crystal & system & functional & Hirshfeld charge on the Pt atom [e] & least positive Hirshfeld charge on one methyl ligand [e] & most positive Hirshfeld charge on one methyl ligand [e] & Hirshfeld charge on the trimethylphosphine ligand [e] & Hirshfeld spin population on the Pt atom & lowest Hirshfeld spin population on one methyl ligand \\
\hline
gaseous PtMe2(PMe3)⁺ & doublet, cation of: dimethyl(trimethylphosphine)platinum & ωB97X-D3(BJ) & 0.39 & 0.00 & 0.04 & 0.57 & 0.50 & 0.02 \\